hydroxylated monoclinic HfO2(-111), with 2.3 terminal OH and 2.3 bridging OH per nm², reaction MoO2Cl2 → MoO2Cl* + Cl* at a full inhibitor layer of butanethiol (bound by BuSH + OH* → C4H9S* + H2O; 3.8 per nm²), 1.31 nm² cell | ωB97M-V//r2SCAN+rVV10 (remark: not checked against measurements; in the adsorbed product the ligand only bridges to the surface) | adsorbed-product state energy with respect to the isolated reactants: -1.33 eV